At the DFT-r2SCAN level, the Al_Si–Al_Si complex in 4H-silicon carbide [P6_3mc] (on two quasi-cubic Si lattice sites, total spin moment 2 μB in the 0 charge state and 1 μB in the -1 charge state, a metastable rather than ground state in the -1 charge state) (remark: the spin is unsure; a lower electronic state was found; such energies were too low in their lab check) shows a photon energy of vertical emission on electron capture at charge 0, if radiative of 2.41 eV and a vertical valence-band-to-defect transition energy, initial charge 0 of 0.20 eV.